Calculated properties

Compound; Symmetry; Case; Theory; Remark; Result
monoclinic Tl3InSb2Te2Se4; No. 10; -; HSE06; -; computed VBM–CBM gap 0.71 eV
cubic SrBiTiNbO6; No. 216; -; r²SCAN, from the optical spectrum; -; Drude plasma energy ħω_p 4.21 eV
SrLaZnGaSbAsO2; R3m; -; r²SCAN+rVV10; -; magnetization M 0.00 μB/atom
hexagonal Lu3Sc2Ge3; No. 193; -; PBEsol; -; formation energy per atom -0.87 eV atom⁻¹
Zr2CN; R-3m; -; r2SCAN; -; "current spin polarisation (positive for majority spin) 0.00 %; smallest unscreened plasma frequency for any polarisation direction 6.36 eV; largest principal value of the plasma frequency tensor 6.52 eV; ρλ product 10.9 10⁻¹⁶ Ω m²; resistivity–mean free path product along the most favorable axis 10.8 10⁻¹⁶ Ω m²; resistivity–mean free path product along the least favorable axis 11.0 10⁻¹⁶ Ω m²"
tetragonal CoCu2Al7; No. 139; -; r2SCAN; -; V/N 14.8 Å³/atom
NaCuAl2Te4; C2/m; -; r²SCAN+rVV10; -; formation energy per atom -0.54 eV atom⁻¹
tetragonal La2Be2TiO7; No. 113; -; HSE06; -; formation energy per atom -3.29 eV atom⁻¹
monoclinic TaSb2; No. 12; -; r2SCAN; -; "crystallographic density D_x 10.33 g/cm3; decomposition energy ΔE_d (compound minus competing phases) -55 meV/atom; energy of cohesion 4.53 eV atom⁻¹; DOS at the Fermi level 0.11 per eV per atom"
CaV4O11; C2/m; -; r2SCAN; -; compression modulus 61 GPa
γ-Cu3Sn; Fm-3m; -; r2SCAN; -; magnetization M 0.00 μB/atom
rhombohedral NiMn2F6; No. 146; -; r²SCAN+U; -; formation energy per atom -2.68 eV atom⁻¹
Zn2Pt3O8; R3m; -; DD-r²SCANH with spin-orbit coupling; -; computed VBM–CBM gap 3.53 eV
hexagonal Ho5CuBi3; No. 193; -; r2SCAN; "4f moments left out; the magnetic order is undecided"; "largest site-resolved magnetic moment 0.15 Bohr magnetons; magnetic polarization J 0.00 T; Fermi-level spin polarization magnitude 0.00 %; energetic preference for ferromagnetism over the lowest-lying alternative ordering -3 meV per magnetic atom"
stannite Cu2HgSiTe4; I-42m; temperature: 300; Boltzmann equation in r²SCAN; -; "directionally averaged lattice thermal conductivity κ_L at room temperature from the r2SCAN phonon BTE 2.54 W m-1 K-1; 300 K lattice thermal conductivity (LTC) in the lowest-κ direction from r2SCAN Boltzmann transport calculations 2.18 W m-1 K-1; ratio of largest to smallest principal lattice thermal conductivity at room temperature from the phonon Boltzmann equation at the r²SCAN level 1.25; r2SCAN BTE mode-averaged phonon linewidth normalized by frequency at room temperature 2.34 %; proportion of κ_L due to wave-like phonon tunnelling at room temperature (Boltzmann equation, r2SCAN) 3.17 %"
ZnBe4(CN2)5; I-4; gap: HSE06, wavelength: 355, thickness: 500; r²SCAN with independent particles and HSE06's gap, where absorption reaches 1 per μm; by direct transitions alone, 0.47 eV above the indirect gap; photon energy at which the absorption coefficient reaches 1 μm⁻¹ 5.53 eV